Simulation summary

aqueous reaction H2O + [PH(O)2(OPH(O)2)]²⁻ → [PH(O)2(OH)]⁻ + [PH(O)2(OH)]⁻, undissociated solutes at 1 mol L⁻¹ in pure water, no explicit solvent molecules | DLPNO-CCSD(T)/CBS//B3LYP-D4 plus ωB97M-V/SMD solvation (remark: checked against only a few measurements; continuum solvation is poor at so high a charge) | ΔG of reaction (25 °C) -11.7 kJ/mol
C-type Y2O3, Cu_i | DD-RSH-CAM (remark: a lower state may be missing; the carriers may be the host's own; a charge may not be stable; a further charge may be stable; this method missed its lab check) | upper limit of the stable charge-state range 3 e
fluorite CaF2, Cl_F | DFT (r2SCAN) | nearest-neighbour Cl–F distance, charge state +4 1.77 Å | Cl off-site displacement, q = +4 1.86 Å | nearest-neighbour Cl–F distance, charge state +2 1.86 Å | Cl off-site displacement, q = +2 0.04 Å | nearest-neighbour Cl–F distance, charge state +1 2.43 Å | Cl off-site displacement, q = +1 0.01 Å
the gas-phase dissociative ionization e⁻ + CHF2CF2CH2F → CH2FCF2 + CHF2⁺ + 2 e⁻, parent molecule: 1,1,2,2,3-pentafluoropropane | PBE0-D3(BJ)//ωB97X-D3(BJ) | thermochemical reaction threshold ΔE(0 K) 12.48 eV
β-Si3N4(0001) with 6.0 NH2/nm² and 6.0 NH/nm², band of the antisymmetric N-H stretch of weakly hydrogen-bonded NH2 bonded to Si (5 modes per cell) at the reacting site before the step N-H* + Hf(NEtMe)4 → N-Hf(NEtMe)3* + HNEtMe, 1.5 nm² surface cell | r2SCAN+rVV10 (remark: such values missed their lab check in r2SCAN+rVV10; rough for a hydrogen-bonded group) | anharmonic vibrational frequency in the Morse approximation 3441 1/cm
gas-phase dissociative electron attachment e⁻ + GeMe2F2 → GeMe2F⁻ + F | r2SCAN-D4//ωB97X-D3(BJ) (remark: not checked against measurements) | thermochemical reaction threshold ΔE(0 K) 4.01 eV
initially unpassivated nickel (111) surface with sulfur adsorbed to an areal density of 19.2 atoms/nm², removal of one surface atom as Ni(g), 0.62 nm² supercell | r2SCAN+rVV10 (remark: not checked against measurements; a rebuilt layer, which a real surface needn't reach; an upper bound; its electronic state is in doubt) | removal energy of the most easily removed site found, with surface species providing any ligands 5.43 eV
a-InGaZnO4 model prepared by cooling at 3 K/ps, Ga atom (bonded to 4 O at 1.80 to 1.90 Å), pristine, quenched model 2 | r2SCAN with semicore states (remark: such values missed their lab check; a learned potential made the glass) | ⁷¹Ga quadrupolar coupling constant C_Q -16.7 MHz